Computed values

| compound | symmetry | system | functional | E_vac − EF [eV] |
|---|---|---|---|---|
| NbWO4(100) slab | Cmmm | 7.0 Å film | LDA | 5.44 |